Calculated properties

When the reaction MoF3* → MoF2* + F* on Si-terminated hexagonal MoSi2(10-11) is calculated with harmonic transition-state theory on optB88-vdW//rev-vdW-DF2 (remark: the same calculation in rev-vdW-DF2 missed its lab check on barriers; the saddle has no imaginary mode on a rigid slab; the path may not begin at the reactant's pose), the log10 k_b (s⁻¹ per site, unit coverages) at 300 °C is 7.7. We ran harmonic transition-state theory on rev-vdW-DF2 on the reaction Ir(cod)(Cp)* → Ir(cyclo[CCH₂CH₂CHCHCH₂CH₂CH])(Cp)* + H* on Ir(100) (cod: 1,5-cyclooctadiene) (remark: this method missed its lab check on barriers; an adsorbate's ring lies on the surface, and has nearly left its metal) and found that its log10 k_b (s⁻¹ per site, unit coverages) at 300 °C is -21.5. We ran harmonic transition-state theory on rev-vdW-DF2 on HCOOH(ads) → HCO(ads) + OH(ads) on EtCp-precovered Ru(101̄5) (1.8 (EtCp) per nm²) (A = 1.69 nm²) (remark: this method missed its lab check on clean surfaces' barriers) and found that its log10 k_b (s⁻¹ per site, unit coverages) at 300 °C is 1.3. We ran harmonic transition-state theory on rev-vdW-DF2 on the W(110) surface reaction step WF₆(s) + Si(CH₃)₃(s) → WF₅(s) + SiF(CH₃)₃(s), with (s) denoting an adsorbed surface species (remark: this method missed its lab check on barriers; the path may rise further; a lower path, on which other bonds change too, may exist; only an estimate, as no saddle converged; further bonds break past the saddle) and found that its log10 k_b (s⁻¹ per site, unit coverages) at 300 °C is -5.8. We ran harmonic transition-state theory on RPBE//rev-vdW-DF2 on the reaction SiH3Cl* → SiH2Cl* + H* on Co/Si-terminated CoSi(100) precovered with 8.5 Cl per nm² (1.17 nm² cell) (remark: the surface itself rearranges; the layer rearranges into a higher form than its reference, and a lower one may exist) and found that its log10 k_b (s⁻¹ per site, unit coverages) at 300 °C is 8.8. When the surface reaction RuF₅(ads) + AlH₃(ads) → AlH₃F(ads) + RuF₄(ads) on Al/Ru-terminated RuAl(110) is calculated with harmonic transition-state theory on r²SCAN+rVV10//rev-vdW-DF2 (remark: the same calculation in rev-vdW-DF2 missed its lab check on barriers; the energy of spin polarization is rev-vdW-DF2's; the slab's lower magnetic state isn't used), the log10 k_b (s⁻¹ per site, unit coverages) at 300 °C is 0.9. We ran harmonic transition-state theory on RPBE//rev-vdW-DF2 on CH₃NCH₂CH(CH₃)O* → CH₃CHCH₂NCH₃* + O* on θ-CuAl₂(101) (Al/Cu-terminated) (remark: the surface itself rearranges) and found that its log10 k_b (s⁻¹ per site, unit coverages) at 300 °C is -0.4. When SiH₄* → SiH₃* + H* on Ni/Si-terminated NiSi(111) with 1.9 Me-amd per nm² (1.54 nm² cell, Me-amd: N,N'-dimethylacetamidinate) is calculated with harmonic transition-state theory on r²SCAN+rVV10//rev-vdW-DF2 (remark: the same calculation in rev-vdW-DF2 missed its lab check on clean surfaces' barriers; the layer rearranges into a higher form than its reference, and a lower one may exist; the search may have missed a lower arrangement of the layer), the log10 k_b (s⁻¹ per site, unit coverages) at 300 °C is 1.5. We ran harmonic transition-state theory on RPBE//rev-vdW-DF2 on the reaction SiI3CH3* → SiI2CH3* + I* on Si/Ti-terminated C54-TiSi2(131) (axes a < b < c) (remark: it probably has a faster way to split; further bonds break past the saddle) and found that its log10 k_b (s⁻¹ per site, unit coverages) at 300 °C is 0.0 and its base-10 logarithm of the reactive sticking coefficient at 300 °C is 0.0. When the elementary step SiCl₄(ads) → SiCl₃(ads) + Cl(ads) on SiCl-precovered (3.8 nm⁻²) δ-Ni₂Si(100) with Ni termination, indexed in the b < a < c setting (A = 1.05 nm²) is calculated with harmonic transition-state theory on RPBE//rev-vdW-DF2 (remark: the saddle is mainly another motion than the bond's breaking), the log10 k_b (s⁻¹ per site, unit coverages) at 300 °C is -0.4. When AlH₂(acac)* → AlH₂* + acac* on Pt(111) (acac: acetylacetonate) is calculated with harmonic transition-state theory on r²SCAN+rVV10//rev-vdW-DF2 (remark: the same calculation in rev-vdW-DF2 missed its lab check on barriers; a bond is so stretched that an adsorbate may be little more than its pieces; the path may rise further; only an estimate, as no saddle converged; further bonds break past the saddle), the log10 k_b (s⁻¹ per site, unit coverages) at 300 °C is -1.4. When the loss of one O atom from adsorbed HCOOH to the Rh(111) surface, leaving CHOH* and O*, at a PF₃ precoverage of 3.0 per nm² (A = 1.01 nm²) is calculated with harmonic transition-state theory on optB88-vdW//rev-vdW-DF2 (remark: the same calculation in rev-vdW-DF2 missed its lab check on clean surfaces' barriers; an adsorbed state may be short-lived; the barrier may be too high, as the path starts above the reactants' lowest state), the log10 k_b (s⁻¹ per site, unit coverages) at 300 °C is 6.1.